First-principles data

A free-standing (0001) slab, 1.51 nm thick, of Os [P63/mmc] (thickness of 7 atomic planes) was studied in DFT-r2SCAN (remark: this method missed its lab check on elements' work functions), where its work function equals 5.38 eV.
Within DFT-r2SCAN, an O atom (bonded to 4 In at 2.07 to 2.20 Å) in amorphous In-Ga-Zn oxide (In:Ga:Zn = 4:1:1) (defect-free, quenched sample 1) (remark: such values missed their lab check; a learned potential made the glass; the sign means little, as η is near 1) is found to have a quadrupole coupling C_Q of ¹⁷O of -1.01 MHz and a field-gradient asymmetry η of 0.94.
Within rev-vdW-DF2, surface-bound MoCl4 on (10-11)-oriented hexagonal MoSi2 with silicon termination (remark: this method missed its lab check; the surface itself rearranges; some starts fell apart, so it may be short-lived) is found to have an adsorption energy (negative if bound) of -2.53 eV and a formation energy (against Mo(s), HCl(g) and H2(g)) of -3.00 eV.
the decomposition of adsorbed Al(N(CH3)2)F to adsorbed AlF and N(CH3)2 on the Al/Co termination of CoAl(110) was studied in rev-vdW-DF2 (remark: this method missed its lab check), where its activation barrier from the adsorbed reactant equals 0.52 eV.
Within RPBE on r2SCAN+rVV10 geometries, one Sn atom on free-standing pristine monolayer 1T-HfSe2 (remark: the same calculation in r2SCAN+rVV10 missed its lab check; may not be converged) is found to have a binding energy (at its deepest site, against the free atom, positive if bound) of 1.62 eV and an energy relative to the free atom (at the transition state for passing through) of 1.55 eV.
Within DFT-r2SCAN, an O vacancy near the interface of HfO2/SiO2 on Si(001) (0.7 Å into the amorphous SiO2 from interface 1, the upper (001) face of Si against SiO2, total charge 0, reaction: Si-Si + HF → Si-F + H-Si) (remark: one path at one site in one model; an end point may not be fully relaxed; the reactants have a lower arrangement; not checked against measurements) is found to have a forward barrier of 1.08 eV and a reaction energy (final less initial state) of -1.72 eV.
Within r2SCAN on r2SCAN+rVV10 geometries, a C atom (in C4H12N, which has no bond to the surface; bonded to 2 H, N and C) of reacted BuNH2 (turned into C4H12N (with H from the slab, with no bond to the surface)) on hydroxylated anatase TiO2(001) surface (4.7 terminal OH/nm²) (surface concentration Γ = 0.78 nm⁻²) (remark: the real surface's full reconstruction is left out; other products may be lower) is found to have a Bader charge of C (ground state) of 0.30 e, a Bader charge of C (with the core hole, counting its charge) of -0.74 e and an adsorbate's gain of Bader electrons with the core hole (which overstates the charge transfer) of 0.09.
The Se(N) defect in beta-Si3N4 [P63/m] (3-coordinate N site, mean N–Si bond length 1.73 Å, spin-only moments 0 μB (charge +1) and 1 μB (charge 0), charge +1 in a higher-lying local minimum) was studied in DD-r2SCAN (remark: one charge is never the lowest (negative U); one vibration describes it poorly; such values missed their lab check), where its Huang Rhys factor (charge +1, from the geometry of charge 0) equals 60, its effective phonon energy (charge +1, along the +1/0 configuration coordinate) equals 41 meV, its effective phonon energy (charge 0, along the +1/0 configuration coordinate) equals 34 meV and its emission width at 0 K (hole capture at charge 0) equals 0.60 eV.
Within LC-ωPBE-D3(BJ)/SMD//B3LYP-D4 with no outer waters, the aqueous equilibrium [In(H2O)6]³⁺ + C3H10N2 ⇌ [In(C3H11N2)(OH)(H2O)4]³⁺ + H2O (ligand, in any protonation state: 1,3-diaminopropane) (remark: the same calculation in ωB97M-V/SMD missed its lab check; the method's mean absolute error on like measurements is 8.8 log units) is found to have a log10 of the binding constant at 25 °C of 16.6.
CH3CNCH3(ads) → CH3NCCH2(ads) + H(ads) on Al3Sc(111) with mixed Al/Sc termination was studied in RPBE//rev-vdW-DF2 (remark: not checked against measurements), where its reaction energy (each species adsorbed separately) equals 0.21 eV.
Within optB88-vdW//rev-vdW-DF2, Al(N(CH3)2)(Cp)* decomposition to Al(Cp)* and N(CH3)2* on NiAl(110) (Al/Ni-terminated) (remark: the same calculation in rev-vdW-DF2 missed its lab check) is found to have an activation barrier from the adsorbed reactant of 0.72 eV.
Within ωB97X-D3(BJ), an intermediate of the gas-phase ligand exchange Pt(MeCp)(CH3)3 + AlH(CH3)2 → PtH(MeCp)(CH3)2 + Al(CH3)3 (singlet, with both the old and the new bonds) is found to have an entropy at 298 K and 1 bar relative to the separated reactants of -195.4 J/(mol K), a Pt-Al distance (additional bond between the two reactants) of 2.50 Å, a Pt-Al Mayer bond order (additional bond between the two reactants) of 0.35, a H-Al distance (additional bond between the two reactants) of 1.98 Å, a H-Al Mayer bond order (additional bond between the two reactants) of 0.16 and a total Hirshfeld charge on the first reactant's atoms of 0.10 e.
Within harmonic transition-state theory on rev-vdW-DF2, the elementary step CH3C(C)O* + O* → CH2C(C)O* + OH* on Mo(110) (remark: this method missed its lab check on barriers) is found to have a log10 of the forward rate constant in s⁻¹ (200 °C, per site at unit coverages) of -2.2, a log10 of the forward rate constant in s⁻¹ (300 °C, per site at unit coverages) of 0.3, a log10 of the forward rate constant in s⁻¹ (400 °C, per site at unit coverages) of 2.1 and a log10 of the backward rate constant in s⁻¹ (300 °C, per site at unit coverages) of 8.4.
Within rev-vdW-DF2, PO* + * → O* + P* on Ru(0001), with * a surface site (remark: not checked against measurements) is found to have a reaction energy (each species adsorbed separately) of -0.83 eV.
Within r2SCAN + T-matrix and Boltzmann transport, the Sn(As) defect in cubic BAs [F-43m] (defects of charge -1 at 1 × 10²⁰ cm⁻³, no scattering by free electrons or holes) (remark: this method missed its lab check on dopants that give free carriers) is found to have a lattice thermal conductivity at 300 K (free paths limited by boundaries to 20 nm) of 19.9 W/(m K), a lattice thermal conductivity at 300 K (free paths limited by boundaries to 100 nm) of 56.8 W/(m K) and a lattice thermal conductivity at 300 K (free paths limited by boundaries to 1000 nm) of 119 W/(m K).
[Bi(H2PO4)(OH)(H2O)4]⁺ dissolved in water (pentagonal pyramidal, singlet, ligand bound by 1 phosphoryl O, protonated at phosphoryl O ×2; ligand, in any protonation state: phosphate) was studied in B3LYP-D4/C-PCM with no outer waters, where its bond length from Bi to the ligand's phosphoryl O equals 2.326 Å, its bond length from Bi to hydroxide equals 2.145 Å, its shortest bond length from Bi to water equals 2.485 Å and its longest bond length from Bi to water equals 2.603 Å.